Simulation summary

We ran PBE on HfO₈Si₂Sn [C2, #5] and found that its mean Hf-site bond distance (CN = 4) is 1.934 Å. When HfO₈Zr₃ [I4̄2m, #121] is calculated with PBE (remark: doubtful), the mean Hf-site bond distance (CN = 4) is 2.063 Å. We ran PBE on GeHf₂O₆ [C2, #5] and found that its mean Hf-site bond distance (CN = 4) is 1.955 Å. When HfO₇Sc₂Si [Cm, #8] is calculated with PBEsol, the mean Hf-site bond distance (CN = 4) is 1.953 Å. We ran LDA on Hf₂N₄Si [Pm, #6] and found that its mean Hf-site bond distance (CN = 4) is 2.010 Å. We ran PBE on Ge5HfN8 [Pm] and found that its mean Hf-site bond distance (CN = 4) is 2.007 Å. We ran PBEsol on HfSi5Ge6 [C2] and found that its mean Hf-site bond distance (CN = 4) is 2.609 Å. We ran PBE on Ge₂HfN₄ [P2₁/m, #11] and found that its mean Hf-site bond distance (CN = 4) is 2.062 Å.